Formula  Symmetry  Case  Method  Remark  ¹⁸¹Ta isotropic hyperfine constant a [MHz]
m-hafnium oxide  -  substitutional Ta impurity at the Hf site neighboring a substitutional Sc impurity at the Hf site, charge +1, spin 1/2, about C1 symmetry, nucleus: Ta with 7 O at 1.94 to 2.23 Å, part of the defect, 5.35 Å from the atom with the most spin  DD-PBE0 on HSE06 geometries  transition-metal guests' couplings missed their lab check; the PAW potential made test molecules' isotropic parts too large; the isotropic part lacks core polarization  -0.28
HfZrO4  Pc  La on Hf's site next to Ta on Hf's site, polar orthorhombic phase, Hf and Zr in alternate (001) planes, charge +1, spin 1/2, about C1 symmetry, nucleus: Ta with 7 O at 1.87 to 2.27 Å, part of the defect, 3.75 Å from the atom with the most spin  HSE06  transition-metal guests' couplings missed their lab check; a lower, rearranged state exists; the PAW potential made test molecules' isotropic parts too large; the isotropic part lacks core polarization; in a test radical the isotropic part was over 25% off the all-electron value  -0.42